First-principles data

MS-B86bl predicts that a neutral Ar interstitial in Rb2TeO4 (I4/mmm) (35-atom cell) has a calculated width of the largest electronic gap close to EF of 1.758 eV and a calculated E_LUMO − E_HOMO of 1.758 eV.